Calculated properties

We ran EAM (force field) on Pt₂Mo (I4/mmm, No. 139) and found that its shear modulus (Hill average) is 43.07 GPa, its Young's modulus (Hill average) is 121.1 GPa, its elastic constant C11 is 278.5 GPa, its elastic constant C12 is 159.2 GPa, its elastic constant C13 is 202.3 GPa and its elastic constant C33 is 239.4 GPa. We ran DFT (PBEsol) on PtSnZr₂ (C2/m, No. 12) (4 + 4 superlattice) and found that its density of states within about 0.4 eV of the Fermi level is 0.671 states/eV per atom. When NiPtPdTa (P4/mmm, No. 123) (2 + 2 superlattice) is calculated with DFT (PBEsol), the density of states within about 0.4 eV of the Fermi level is 0.469 states/eV per atom. We ran optPBE-vdW on AuSrAs (P6₃/mmc, No. 194) and found that its formation energy is -0.97 eV/atom. When AuAlZn (P4/nmm) (1 + 1 superlattice) is calculated with optPBE-vdW, the density of states within about 0.4 eV of the Fermi level is 0.356 states/eV per atom. We ran MACE-MPA-0 (machine-learned potential) on FeAgCl₃I (P1, No. 1) and found that its formation energy is -0.72 eV/atom. We ran EAM (force field) on FeCo4Pt (Amm2) and found that its volume is 11.6 Å³/atom. We ran DFT (PBEsol) on PtNiRuV (Pmmm, No. 47) and found that its volume is 12.8 Å³/atom.